Simulation summary

DFT-r2SCAN gives Sr4In5La (P4/mmm) a density of 5.369 g/cm³, an average distance from each atom to its closest neighbor of 3.480 Å, a lattice constant a of 4.051 Å, a c-axis length of 20.05 Å and a mean radius of the first coordination shell around the indium site of 3.617 Å. DFT-HSE06 gives Ba$_2$CdAs$_2$ (Ibam) a density of 5.441 g/cm³, an average distance from each atom to its closest neighbor of 2.999 Å, a lattice constant a of 7.210 Å, a b-axis lattice constant of 13.51 Å, a c-axis length of 6.729 Å and a mean bond length between the Cd site and its 4 nearest neighbours of 2.763 Å.